Computed values

| formula | symmetry | case | theory | remark | result |
|---|---|---|---|---|---|
| Nb3Mo2Cu | No. 65 | - | PBEsol | - | cell volume per atom 15.8 Å^3/atom |
| RbSrRhF6 | No. 216 | - | RS-DDH | - | theoretical band-gap energy 6.97 eV |
| Gd3S2F4 | No. 139 | - | HSEsol | - | near-Fermi-level density of states (DOS, window half-width ≈ 0.2 eV) 0.159 states/eV per atom; spin polarisation of the electronic states near the Fermi level 54.15 %; largest local spin magnetic moment μ_spin 7.024 μ_B |
| MnCoGe | I4mm | - | PBEsol | - | near-Fermi-level density of states (DOS, window half-width ≈ 0.2 eV) 0.745 states/eV per atom; mean carrier speed at the Fermi energy 2.767 10⁵ m/s; spin polarisation of the electronic states near the Fermi level -12.66 %; polycrystalline shear modulus in the Voigt-Reuss-Hill approximation 62.38 GPa; E_Hill 167.0 GPa; single-crystal elastic constant C11 224.8 GPa |
| Y2Mn3FeSi4 | P-4m2 | - | LDA | - | near-Fermi-level density of states (DOS, window half-width ≈ 0.2 eV) 0.531 states/eV per atom; spin polarisation of the electronic states near the Fermi level -14.47 %; largest local spin magnetic moment μ_spin 1.795 μ_B |
| MgZnHg2Te4 | I-42m | +2% biaxial strain in the (001) plane | MACE-MPA-0 (machine-learned potential) | - | cell volume per atom 35.0 Å^3/atom |
| Ti5Co4Ag | No. 123 | - | PBEsol | - | calculated density 7.179 g/cm³; mean nearest-neighbour (NN) spacing 2.569 Å; lattice parameter a 2.897 Å; unit cell dimension c 16.06 Å; ⟨d_NN⟩ (Ag site, 12-fold coordination) 2.882 Å |
| HfNi2Al5 | I4/mmm | - | HSE06 | - | near-Fermi-level density of states (DOS, window half-width ≈ 0.2 eV) 0.219 states/eV per atom |
| GdCoPbSi2 | No. 42 | - | PBEsol | - | theoretical band-gap energy 0.00 eV |
| Pd2Ni2Al | No. 139 | - | SCAN+rVV10 | - | theoretical band-gap energy 0.00 eV |
| CaBi2HfO6 | R3 | - | WC | - | theoretical band-gap energy 3.13 eV |
| YMnFeGe2 | No. 119 | +1.5% biaxial strain in the (001) plane | r²SCAN | - | net magnetization 1.22 μB/atom |
| ZrPtGe2 | No. 129 | - | r²SCAN | - | R at 589 nm 63.19 %; optical constant n at 589 nm 3.171; Im(ñ) at 589 nm 4.130; optical constant n at 193 nm 1.596; Im(ñ) at 193 nm 2.156 |
| SrMnSn3 | No. 221 | - | SevenNet-l3i5 (machine-learned potential) | not the ground state | cell volume per atom 27.6 Å^3/atom |
| RuPt3 | No. 129 | at 5 GPa | PBEsol | - | near-Fermi-level density of states (DOS, window half-width ≈ 0.2 eV) 1.255 states/eV per atom |
| Co2PtNi2Al5 | No. 38 | - | PBEsol | - | net magnetization 0.03 μB/atom |
| LuIrSi3 | No. 107 | - | PBEsol | - | cell volume per atom 16.5 Å^3/atom |
| Ti2Si2O7 | C2/m | - | PBEsol+SOC | - | near-Fermi-level density of states (DOS, window half-width ≈ 0.4 eV) 0.472 states/eV per atom; largest local spin magnetic moment μ_spin 0.854 μ_B; maximum absolute site-resolved orbital moment m_orb 0.014 μ_B |
| Sr3TiFe2O9 | No. 123 | -1.6% uniaxial strain along [110] | PBEsol | - | near-Fermi-level density of states (DOS, window half-width ≈ 0.4 eV) 0.200 states/eV per atom; spin polarisation of the electronic states near the Fermi level -31.36 %; largest local spin magnetic moment μ_spin 2.663 μ_B; strain energy E_s 2.627 meV/atom; uniaxial stress (tension positive) -4.507 GPa |
| Ti2TaAlIr4Pt8 | No. 42 | - | MACE-MPA-0 (machine-learned potential) | - | min. optical phonon freq. at Γ (imag. as negative) 68.76 cm⁻¹ |
| CoNiGe2Si2 | No. 160 | +2% biaxial strain in the (0001) plane | PET-OMat-S (machine-learned potential) | - | strain energy E_s 5.571 meV/atom; mean in-plane stress σ_∥ (positive = tensile) 3.319 GPa |
| La4IrRh3Au2 | Cm | +0.75% uniaxial strain along [100] | SevenNet-0 (machine-learned potential) | - | cell volume per atom 24.0 Å^3/atom |
| YNi3B2 | No. 191 | - | r2SCAN+rVV10 | - | near-Fermi-level density of states (DOS, window half-width ≈ 0.2 eV) 0.573 states/eV per atom |
| Ni5Si | No. 189 | +0.75% uniaxial strain along [11-20] | r²SCAN | - | cell volume per atom 10.4 Å^3/atom |